Computed values

- Ir₃AlGe₃ [No. 92]: HSE computed band gap 0.64 eV
- TlCu₃O₂ [No. 139]: r²SCAN+U energy of formation -0.59 eV/atom
- Mn2TaGa [Fm-3m]: r²SCAN density 10.29 g/cm³, energy above competing phases 68 meV/atom, cohesive energy 4.46 eV/atom, states at Fermi level 0.68 per eV per atom
- Cu₁₃Mg₃Co₄Pt₃Rh₃O₂₆ [No. 146]: r²SCAN+U volume 11.1 Å³/atom
- HgW₂Re₄Se₈ [No. 2]: HSE computed band gap 1.21 eV
- HgNiO2 [R-3m], temperature: 300: Boltzmann equation in r²SCAN+U (remark: without scattering by spins) mean lattice thermal conductivity in r2SCAN+U at 300 K 21.4 W/(m K), lattice thermal conductivity in its worst direction at 300 K by the Boltzmann equation in r2SCAN+U 17.27 W/(m K), ratio of the best direction's lattice thermal conductivity to the worst's at 300 K by the Boltzmann equation in r2SCAN+U 1.71
- Cs3Nb2SbO6F6 [P2/c]: r²SCAN density 5.07 g/cm³, energy above competing phases -3 meV/atom, cohesive energy 5.05 eV/atom
- HgInO₂ [No. 166]: r²SCAN, for the best-conducting or the mean polarisation photon energy at which transitions between bands give an ε2 of 1 for the best-conducting or the mean polarisation 2.84 eV, energy of the lowest plasmon for the best-conducting or the mean polarisation 1.28 eV